AuIn2 (P-3m1), on the lattice of CuIn2 by PBE → DOS near E_F (about ±0.2 eV) 0.321 states/eV per atom, Fermi-surface average of v_F 11.12 10⁵ m/s
CuCoNi₂ (F4̄3m) by PBE → formation enthalpy 0.15 eV/atom
Cd₂Zn₃S₄Se (R3m), biaxial ε_∥ = -2.4%, (0001) plane by Stillinger-Weber (force field) → energy difference ΔE with respect to the unstrained lattice 11.48 meV per atom, mean in-plane stress σ_∥ (positive = tensile) -3.440 GPa
BaPbHfZrO₆ (Pmmm), biaxial ε_∥ = -1.5%, (001) plane by PBEsol → lattice constant a 4.090 Å, unit-cell edge length b 5.937 Å, unit cell dimension c 5.782 Å, mass density 8.400 g/cm^3, mean nearest-neighbour (NN) spacing 2.222 Å, shortest Pb nearest-neighbour distance 2.891 Å
MoSTe (R3m), -1% uniaxial strain along [1-100] by rVV10 → energy difference ΔE with respect to the unstrained lattice 0.982 meV per atom, uniaxial stress σ (positive in tension) -1.441 GPa
Zr₃CN₂ (C2/m), C2/m-type order, 50% pairs of dissimilar atoms by PET-OMAD-S (machine-learned potential) → E_rel (reference: C2/m ordering, 44% unlike pairs) 2.591 meV per atom
MoSeS (P-3m1), +2.4% biaxial strain in the (0001) plane by PBE+D3(BJ) → lattice constant a 3.289 Å, unit cell dimension c 12.30 Å, mass density 5.965 g/cm^3, mean nearest-neighbour (NN) spacing 2.462 Å, shortest Se nearest-neighbour distance 2.538 Å, largest Se–ligand distance in the first coordination shell 2.538 Å
Fe3Co3Zn2C2 (P4mm), +2% biaxial strain in the (001) plane by PBE → computed band-gap energy 0.00 eV
TiO₂ (P3₂21), at the lattice parameters of GeO₂ by HSEsol → computed band-gap energy 5.10 eV [measured: unstrained TiO2 (phase not stated): band gap = 3.1 eV (approximate)]
BiAlTa2Se8 (P2) by PET-OMAD-S (machine-learned potential) (remark: doubtful: it includes the strain energy of another functional's geometry) → formation enthalpy -0.59 eV/atom
C11b Cr2Al (I4/mmm), +1% uniaxial strain along [110] by LDA (VWN) → DOS near E_F (about ±0.2 eV) 0.887 states/eV per atom, Fermi-surface average of v_F 2.609 10⁵ m/s
ZrCrS₂ (Pmm2) by PBE (remark: not the ground state) → mass density 5.351 g/cm^3, mean nearest-neighbour (NN) spacing 2.530 Å, lattice constant a 3.334 Å, unit-cell edge length b 3.365 Å, unit cell dimension c 5.735 Å, average nearest-neighbor distance at the 6-coordinate Cr site 2.507 Å
Ge₂Si₃ (C2/m), biaxial ε_∥ = -2.4%, (001) plane by PBEsol → largest Si–ligand distance in the first coordination shell 2.393 Å, strain perpendicular to the (001) plane 1.768 %
AuCuSn₈ (C222), +1% [010] uniaxial strain by PBE+D3(BJ) → computed band-gap energy 0.00 eV
W2S3Se (P-3m1), -1.2% biaxial strain in the (0001) plane by SevenNet-0+D3(BJ) (machine-learned potential) (remark: without LO-TO splitting) → highest-frequency Γ mode without LO–TO splitting 412 cm^-1
SnGeO₂ (P4/nmm), biaxial ε_∥ = +1.5%, (001) plane by rVV10 → volume 17.1 Å3/atom